Calculated properties

DFT-r2SCAN predicts that Hf2Rh4Pd2B [I4/mmm] has a quadrupole coupling size (B) of 0.565 MHz and a highest NQR line (B) of 0.283 MHz.

r2SCAN+rVV10 predicts that C5H4O2N2 [P21/m] has an electron density of states mass of 4.8 m_e, an effective density of conduction states at 300 K of 2.6e+20 per cm³, a distance to the next conduction band of 0.22 eV, a hole mass of 12 m_e, a hole density of states mass of 15 m_e and an effective density of valence states at 300 K of 1.5e+21 per cm³.